Simulation summary

With HSE06, we obtain for B on the Si site (B$_{\mathrm{Si}}$) in 4H-carborundum (4H polytype, charge 0, spin 1/2, on the hexagonal site of Si, about Cs symmetry, nucleus: C with 1 B at 1.65 Å and 3 Si at 1.91 to 1.92 Å, 3.12 Å from the atom with the most spin, mean of 2 alike) a ¹³C hyperfine A-tensor eigenvalue closest to zero of 3.47 MHz, an intermediate-magnitude principal value of the ¹³C hyperfine tensor of 3.74 MHz, a principal ¹³C hyperfine coupling constant of largest magnitude of 16.8 MHz and a core polarisation term of the ¹³C isotropic HFCC of -4.64 MHz.

Calculations on a substitutional F atom (F$_{\mathrm{C}}$) in carbon [Fd$\bar{3}$m] (charge +2, spin 1/2, about C3v symmetry, nucleus: C with 4 C at 1.53 to 1.55 Å, 2.53 Å from the atom with the most spin, mean of 3 alike, the lower in isotropic coupling's size of 2 such) with HSE06 yield a ¹³C hyperfine A-tensor eigenvalue closest to zero of 8.84 MHz, an intermediate-magnitude principal value of the ¹³C hyperfine tensor of 9.56 MHz, a principal ¹³C hyperfine coupling constant of largest magnitude of 11.7 MHz and a core polarisation term of the ¹³C isotropic HFCC of -0.16 MHz.